{"compound": "Zn_Cu defect 4.1 Å below the Cu(111) surface", "method": "rev-vdW-DF2", "remark": "this method missed its lab check on pure metals", "energy to replace one copper atom with zinc using the elemental solids as reservoirs [eV]": -0.21}
{"compound": "In_4 on the (101) surface of α-cristobalite SiO2 bearing 4.9 F atoms per nm²", "system": "lowest form found, unreacted with the surface", "method": "rev-vdW-DF2", "remark": "the same calculation in r2SCAN+rVV10 missed its lab check", "binding energy per atom relative to isolated adatoms (positive = bound) [eV]": 1.06, "energy released per atom on forming the adsorbed cluster from free gas-phase atoms (positive if exothermic) [eV]": 1.33, "binding energy relative to separate adsorbed clusters of 2 and 2 atoms (positive if bound) [eV]": 2.00}
{"compound": "otherwise adsorbate-free Si(001)-(2×1) capped by one monolayer of Ge", "system": "reaction BH2* → BH* + H* (decomposition of an adsorbed fragment; the group's H moves to a surface Ge atom that is three or more bonds from its site, and its B atom bonds to a surface Ge atom that is bonded to its site) at the two atoms of one dimer (Ge-BH2 and Ge-H), 2.36 nm² cell", "method": "RPBE//r2SCAN+rVV10", "remark": "not checked against measurements; the surface rearranged as it relaxed", "reaction energy ΔE [eV]": 0.65, "reaction energy into the product at the optimal site identified [eV]": -0.09}
{"compound": "decomposition of molecularly adsorbed CN to surface-bound C and N on the ruthenium (0001) face with a pre-existing N adlayer of 5.9 atoms/nm²", "system": "1.02 nm² cell", "method": "rev-vdW-DF2", "remark": "not checked against measurements", "energy change of the surface reaction, each species adsorbed on its own [eV]": 0.51}